First-principles data

## SiGe (Ama2), +1% uniaxial strain along [010]
GGA-PBEsol results
longest distance from Si to its first shell of neighbours: 2.430 Å
mean transverse strain: -0.277 %

## RhCo (P-6m2)
MS2 results
density of states within about 0.2 eV of the Fermi level: 0.914 states/eV per atom
mean Fermi velocity: 4.102 10⁵ m/s
spin polarisation near the Fermi level: -41.78 %
largest spin moment on one atom: 2.107 μB

## ScAlP2 (P3m1)
PET-OMat-S (machine-learned potential) results
shear modulus (Hill average): 15.00 GPa
Young's modulus (Hill average): 41.88 GPa
elastic constant C11: 91.52 GPa
elastic constant C12: 48.18 GPa
elastic constant C13: 55.88 GPa
elastic constant C33: 104.6 GPa

## ordered W0.5Mo0.5Te2, free-standing 2D crystal, +0.8% biaxial strain in its plane
GGA-PBE results
energy relative to the unstrained cell: 1.451 meV/atom
mean in-plane stress, positive in tension: 0.805 N/m

## In3P2As (P3m1)
GW (G0W0@PBE) results
computed band gap: 0.7 eV

## Zn2NCl (R3m), +1% biaxial strain in the (0001) plane
PBE+D3(BJ) results
energy relative to the unstrained cell: 1.808 meV/atom
mean in-plane stress, positive in tension: 1.892 GPa

## tungsten disulphide (P6_3/mmc), +2.4% biaxial strain in the (0001) plane, other dimensions held
DFT-LDA results
energy relative to the unstrained cell: 18.56 meV/atom
mean in-plane stress, positive in tension: 6.952 GPa

## ordered Al0.125Ga0.875P (P-6m2)
PET-MAD-S 1.6 (machine-learned potential) results
remark: doubtful: it includes the strain energy of another functional's geometry
energy of formation: 0.0 eV per atom

## WRu3O8 (P2/m), +1.5% biaxial strain in the (001) plane
r²SCAN results
energy relative to the unstrained cell: 3.953 meV/atom
mean in-plane stress, positive in tension: 4.016 GPa

## hafnium dioxide (Pbcn)
GGA-PBEsol results
static permittivity: 22
experiment: HfO2 (phase not stated): static permittivity = 25 (bulk value)

## Zn6GaAl3O12 (Cm), +2% biaxial strain in the (001) plane
mBJ results
computed band gap: 3.0 eV

## InGaAl2N4 (Cm), -2.4% uniaxial strain along [010]
DFT-LDA results
computed smallest direct gap: 1.825 eV

## ordered Sn0.1Si0.4Ge0.5 (Cm), +1.5% uniaxial strain along [010]
GGA-PBE results
computed band gap: 0.4 eV

## ordered Sr0.5Ca0.5RuO3 (I-42m), +3% biaxial strain in the (100) plane
GGA-PBE results
lattice constant c: 8.243 Å
density: 5.679 g/cm³
mean distance to the nearest neighbour: 2.119 Å
shortest distance from Ru to its first shell of neighbours: 2.001 Å
longest distance from Ru to its first shell of neighbours: 2.061 Å
strain normal to the (100) plane: -2.845 %

## Cd4Se3Te (P3m1), -2.4% biaxial strain in the (0001) plane
bond-order (force field) results
volume: 28 Å³ per atom

## ordered AlP0.5As0.25Sb0.25 (Cm)
PET-MAD-S 1.6 (machine-learned potential) results
energy of formation: -0.5 eV per atom

## ordered Ta1.6Nb0.4B (C2/m)
GGA-PBEsol results
volume: 14 Å³ per atom

## Zn2AsF (R3m), at 5 GPa
GGA-PBEsol results
lattice constant a: 4.132 Å
lattice constant c: 12.06 Å
density: 6.275 g/cm³
mean distance to the nearest neighbour: 2.201 Å
shortest distance from As to its first shell of neighbours: 2.400 Å
longest distance from As to its first shell of neighbours: 2.407 Å

## InGaSbAs (P3m1)
DFT-LDA results
density of states within about 0.2 eV of the Fermi level: 0.120 states/eV per atom

## cuprite-type argentous oxide, +3.6% shear strain between [001] and [110]
r²SCAN results
lowest optical phonon at the zone centre (negative if imaginary): 44.27 cm⁻¹

## TiPt2Se6 (P-3m1), +2.4% biaxial strain in the (0001) plane, other dimensions held
PBE+D3(BJ) results
energy relative to the unstrained cell: 13.79 meV/atom
mean in-plane stress, positive in tension: 4.342 GPa

## ordered NiP0.5As0.5 (Amm2), -0.5% biaxial strain in the (001) plane
GGA-PBEsol results
density of states within about 0.4 eV of the Fermi level: 0.531 states/eV per atom
energy relative to the unstrained cell: 0.493 meV/atom
mean in-plane stress, positive in tension: -1.104 GPa

## YAlN2 (P3m1)
PET-OMat-S (machine-learned potential) results
volume: 14 Å³ per atom

## RbKS3 (Cmc21), +3% uniaxial strain along [001]
HSE06@PBE results
computed band gap: 2.4 eV